{"compound": "LiK5Br6", "space_group": "C2/m, monoclinic", "method": "r2SCAN+rVV10 shifted to the HSE06 gap", "direct optical absorption onset E_onset at 1 μm⁻¹ [eV]": 5.61, "calculated absorption onset relative to the band gap [eV]": 0.02, "direct optical absorption onset E_onset at 10 μm⁻¹ [eV]": 6.34, "α_direct at λ = 589 nm [per μm]": 0.00, "photovoltaic efficiency limit of a 0.5 μm film from direct optical transitions [%]": 0.0}
{"compound": "AcBa2TlO5", "space_group": "Cmc21, orthorhombic", "method": "r2SCAN", "calculated smallest valence-to-conduction band separation at the same k-point [eV]": 1.71, "calculated fundamental gap including spin–orbit effects [eV]": 1.21}